Calculated properties

At the r²SCAN with spin–orbit coupling level, Fe9 V2 Zr1 (space group R-3m) shows an anisotropy constant K of -0.30 MJ/m³, a MAE of -0.027 meV per magnetic atom and a spin part of the magnetisation of 1.17 T.
According to r2SCAN, Ba3 Sn7 Zn2 (space group Cmmm) has a bulk resistivity times mean free path along the axis where the product is largest of 48.5 ×10⁻¹⁶ Ω m².
At the r2SCAN level, Li2TiTaIr2Ga2 (space group P-4m2) shows an imaginary dielectric function ε2 (interband only) at 3 eV of 19 and an imaginary dielectric function ε2 (interband only) at 5 eV of 17.
At the r2SCAN level, Ni2 Rh1 Ti2 (space group P4/mbm) shows a mean imaginary part of the interband dielectric function from 800 to 2500 nm of 43.